Within transition-state theory on r2SCAN+rVV10 (no better than guessing on published processes), the initial uptake of Si2H6 with no inhibitor on bare Si0.5Ge0.5(100), with buckled dimers (p(2×2)) versus amorphous SiO2 with 4.1 OH per nm² (precursor at 10 Pa) (remark: this method missed its lab check on sticking probabilities; first steps on ideal surfaces, not a film's selectivity; one patch of a glass that a learned potential made; the limits are for a further step that takes 1 s or no time; the slab has a lower form; this approach missed its lab check on selectivity) is found to have a lower limit of log10 of the uptake rate on bare SiGe over that on SiO2 (400 °C) of 9.2, a lower limit of log10 of the uptake rate on bare SiGe over that on SiO2 (500 °C) of 6.5, a lower limit of log10 of the uptake rate on bare SiGe over that on SiO2 (600 °C) of 5.1, a upper limit of log10 of the uptake rate on bare SiGe over that on SiO2 (400 °C) of 10.6, a upper limit of log10 of the uptake rate on bare SiGe over that on SiO2 (500 °C) of 9.2 and a upper limit of log10 of the uptake rate on bare SiGe over that on SiO2 (600 °C) of 8.2.